According to r2SCAN+D3(BJ), rhombohedral Sb3 Se4 (R-3m) (-3.6% uniaxial strain along [11-20]) has a density of states within about 0.2 eV of the Fermi energy of 0.254 states/eV per atom, a strain-induced change in total energy of -5.283 meV/atom and a uniaxial stress σ (positive in tension) of 0.996 GPa.

According to PBEsol, CGeSi3 (C2/m) has a density of states within about 0.2 eV of the Fermi energy of 0.107 states/eV per atom.

According to r2SCAN+rVV10, CoNiSi2 (Pmc21) has a density of states within about 0.2 eV of the Fermi energy of 0.312 states/eV per atom.

At the TPSS level, tetragonal Al2 Co4 Nb1 Ta1 (P4/mmm) shows a density of states within about 0.2 eV of the Fermi energy of 0.246 states/eV per atom, a spin polarization near the Fermi level of 99.30 % and a largest atomic spin magnetic moment of 1.032 μB.

According to SOGGA, hexagonal Ni3 Ru7 (P-6m2) has a density of states within about 0.2 eV of the Fermi energy of 1.076 states/eV per atom.

According to mBEEF, La2Lu2Ge2O (I4/mmm) has a density of states within about 0.2 eV of the Fermi energy of 0.939 states/eV per atom.

At the HSE06 level, hexagonal Co3 Rh1 (P-6m2) (on the lattice of FeCo3) shows a density of states within about 0.2 eV of the Fermi energy of 0.405 states/eV per atom, a spin polarization near the Fermi level of -33.04 % and a largest atomic spin magnetic moment of 2.119 μB.

According to M11-L, monoclinic P5 Sb1 (Cm) has a density of states within about 0.2 eV of the Fermi energy of 0.029 states/eV per atom.